First-principles data

Y4FeGe8 in Pmm2, neutral Ge vacancy (site 4 of 8), 26-atom cell, from the pure elements
functional: PET-OMat-S (machine-learned potential)
defect formation energy: 1.55 eV

Sc2SbTe in R-3m, neutral Sb vacancy, 28-atom cell, from the pure elements
functional: DFT-r2SCAN
defect formation energy: 3.64 eV

AlGaInSb3 in #156, neutral In vacancy defect (site 2 of 2), 36 atoms per supercell, pure elements as reference
functional: r2SCAN+D3(BJ)-ATM
remark: doubtful
defect formation energy: 2.21 eV

Cd5S7Zn2 in #8, neutral Cd vacancy defect (site 3 of 5), 28 atoms per supercell, pure elements as reference
functional: DFT (LDA)
remark: doubtful: it includes the strain energy of another functional's geometry
defect formation energy: 4.09 eV

V4Mo5 in C2/m, neutral V vacancy (site 1 of 2), 36-atom cell, V-rich
functional: GAM
remark: doubtful: it includes the strain energy of another functional's geometry
defect formation energy: 5.04 eV

PdZn7 in Fm-3m, neutral Zn vacancy (next to 2 Pd and 10 Zn), 32-atom cell, Pd-rich
functional: DFT-HSE06
remark: doubtful: it includes the strain energy of another functional's geometry
defect formation energy: -0.01 eV

Ga3RhSr in #107, neutral Ga vacancy defect (5-fold site), 25 atoms per supercell, pure elements as reference
functional: SevenNet-0 (machine-learned potential)
defect formation energy: 1.24 eV

Ir4SiZn3 in #139, neutral Ir on the Zn site (14-fold site), 32 atoms per supercell, pure elements as reference
functional: DFT-PBEsol
remark: doubtful
defect formation energy: 1.72 eV

C3Si7 in #119, neutral C vacancy defect (site 2 of 2), supercell size: 50 atoms, chemical potential limit: C-rich
functional: DFT-PBEsol
defect formation energy: 3.39 eV

CaGeZn in #194, neutral Ge vacancy defect, 24 atoms per supercell, pure elements as reference
functional: DFT-HSE06
remark: doubtful: it includes the strain energy of another functional's geometry
defect formation energy: 2.45 eV

ScPS4 (scandium thiophosphate), neutral S vacancy defect (site 4 of 4) in a sheet, 36 atoms per supercell, pure elements as reference
functional: DFT-PBEsol
defect formation energy: 1.44 eV

BaCs2Sn2Te4 in #12, neutral Sn vacancy defect, 27 atoms per supercell, pure elements as reference
functional: r2SCAN+rVV10
defect formation energy: 1.96 eV

WMo2Se2Te4 in P-6m2, neutral Mo vacancy, 36-atom cell, from the pure elements
functional: r2SCAN+rVV10
defect formation energy: 3.25 eV

BaZn3Ga in I4mm, neutral Ga vacancy, 25-atom cell, from the pure elements
functional: OFR2
remark: doubtful: it includes the strain energy of another functional's geometry
defect formation energy: 1.01 eV

FeHfIn5 in #47, neutral Hf on the Fe site, 28 atoms per supercell, pure elements as reference
functional: DFT-r2SCAN
defect formation energy: 0.46 eV

Pt4Th3 in #148, neutral Pt vacancy defect (site 3 of 3), supercell size: 28 atoms, chemical potential limit: Th-rich
functional: PET-OMat-S (machine-learned potential)
defect formation energy: 0.21 eV

Pb2STe in R-3m, neutral Pb-on-Te antisite, 32-atom cell, from the pure elements
functional: MACE-MPA-0 (machine-learned potential)
defect formation energy: 1.91 eV

C5HfTi4 in #139, neutral C vacancy defect (next to 4 Hf and 2 Ti), 50 atoms per supercell, pure elements as reference
functional: DFT-PBEsol
defect formation energy: 0.66 eV

Ti2W in #139, neutral B interstitial, supercell size: 27 atoms, chemical potential limit: Ti-rich
functional: DFT-PBEsol
defect formation energy: 0.13 eV

Br6MnRb4 in #167, neutral O interstitial, 44 atoms per supercell, pure elements as reference
functional: DFT (LDA)
remark: doubtful: it includes the strain energy of another functional's geometry
defect formation energy: 0.24 eV

Co3Fe2Pt in #123, neutral Co vacancy defect (14-fold site), 24 atoms per supercell, pure elements as reference
functional: DFT-PBEsol
defect formation energy: 1.78 eV

CRhTi2 in #166, neutral C vacancy defect, 28 atoms per supercell, pure elements as reference
functional: DFT-r2SCAN
defect formation energy: 2.52 eV

BaCaCdSb2 in #36, neutral Sb on the Cd site, 30 atoms per supercell, pure elements as reference
functional: r2SCAN+D3(BJ)-ATM
remark: doubtful: it includes the strain energy of another functional's geometry
defect formation energy: 1.76 eV

TiSi2C3 in P3m1, neutral H interstitial, 54-atom cell, from the pure elements
functional: MACE-MPA-0 (machine-learned potential)
defect formation energy: -0.09 eV

ScHfTaO6 in P42nm, neutral Hf vacancy, 36-atom cell, from the pure elements
functional: MACE-MPA-0 (machine-learned potential)
defect formation energy: 16.13 eV

Ca2CoPt3Si4 in #115, neutral Co on the Pt site (5-fold site), 30 atoms per supercell, pure elements as reference
functional: SOGGA
remark: doubtful: it includes the strain energy of another functional's geometry
defect formation energy: 1.12 eV

Al4As8GaIn3 in #6, neutral Al vacancy defect (site 1 of 4), 32 atoms per supercell, pure elements as reference
functional: DFT-PBEsol
defect formation energy: 3.68 eV

W2Mo5 in I4/mmm, neutral W-on-Mo antisite (next to 8 W), 35-atom cell, W-rich
functional: r2SCAN+D3(BJ)
defect formation energy: 0.02 eV

Fe2Si3 in P-3m1, neutral Si vacancy (6-fold site), 30-atom cell, Si-rich
functional: mBEEF
remark: doubtful: it includes the strain energy of another functional's geometry
defect formation energy: 1.37 eV

AuCo4Sc in #216, neutral Sc on the Au site, 24 atoms per supercell, pure elements as reference
functional: PET-OMat-S (machine-learned potential)
defect formation energy: -1.08 eV

SrNi2TeO6 in R3, neutral Cu interstitial, 40-atom cell, from the pure elements
functional: DFT-PBEsol
defect formation energy: 2.03 eV

C5Nb2Ti2W in #160, neutral C vacancy defect (next to 3 Nb and 3 Ti), 40 atoms per supercell, pure elements as reference
functional: DFT-r2SCAN
defect formation energy: 0.85 eV